At the transition-state theory on r2SCAN+rVV10 level, one HF molecule in densified glassy SiO2 (one amorphous cell, at its Si6O6 ring bottleneck, nearest atom 1.8 Å from the center in the gas-free matrix, minimum penetrant–matrix distance H–O 1.38 Å) (remark: not checked against measurements; the glass is a bond-switching model; may hold only below about 10^4 Pa; uncertain by an order of magnitude or more; a real film may be far more permeable) shows a log10 P at 25 °C for that cell (dilute-gas permeability P in mol/(m·s·Pa)) of -33.7.